First-principles data

crystal & space group & system & method & remark & result \\
\hline
Al3GaO6 & R-3 & (0001) biaxial strain, ε = -2% & PBEsol & doubtful & hole conductivity effective mass (directional harmonic mean) 1.803 mₑ \\
WMo & Cmmm & -2% biaxial strain in the (001) plane & EAM (force field) & - & average volume per atom 15.4 A^3/atom \\
TiWAl4 & Amm2 & -1% axial strain in the [001] direction & PBEsol & - & average volume per atom 15.1 A^3/atom \\
Sr2TiMoO6 & I4/m & - & PBE & doubtful & net spin moment 0.04 Bohr magnetons per atom \\